Computed values

CdAg2SiTe4 (space group #82); r2SCAN with independent particles and HSE06's gap, at long wavelengths; Δn(ω→0) in the IPA: 0.025; long-wavelength refractive index (IPA): 2.90
ZrMnO3 (space group #148); r2SCAN with independent particles and HSE06's gap, at long wavelengths; Δn(ω→0) in the IPA: 0.082; long-wavelength refractive index (IPA): 2.05
defect chalcopyrite Al2CdTe4; r2SCAN with independent particles and HSE06's gap, at long wavelengths; Δn(ω→0) in the IPA: 0.010; long-wavelength refractive index (IPA): 2.71
InZn2AgTe4 (space group #82); r2SCAN with independent particles and HSE06's gap, at long wavelengths; Δn(ω→0) in the IPA: 0.013; long-wavelength refractive index (IPA): 2.84